Computed values

Q: What does r2SCAN+rVV10 give for CsRbNa2Br4 (space group P2/m)?
A: The shortest Na–Br bond length is 3.00 Å, the shortest Rb–Br bond length is 3.42 Å and the shortest Cs–Br bond length is 3.48 Å.

Task: estimate the r2SCAN+rVV10 shifted to the HSE06 gap result for CsTbCdTe3 (space group Cmcm) (remark: 4f levels left out).
Answer: calculated absorption threshold measured from the band-gap energy 0.15 eV, absorption threshold for vertical transitions at α = 10 μm⁻¹ 2.91 eV, direct absorption coefficient at 589 nm 0.00 per μm and photovoltaic efficiency limit of a 0.5 μm film from direct optical transitions 14.3 %